Calculated properties

LaAuSe2 (Pnnm) was studied in r2SCAN (remark: doubtful), where its harmonic average of the effective mass of holes over crystal directions equals 0.730 m_0.
Within r2SCAN, RbLiMgSe2 (I-4m2) is found to have a harmonic average of the effective mass of holes over crystal directions of 1.105 m_0.
ordered Ba0.25Sr0.75ClF (I4mm) was studied in SG4 (remark: doubtful), where its harmonic average of the effective mass of holes over crystal directions equals 1.211 m_0.
Within PBEsol, RbKPdCl4 (Pmmm) (remark: doubtful) is found to have a harmonic average of the effective mass of holes over crystal directions of 4.306 m_0.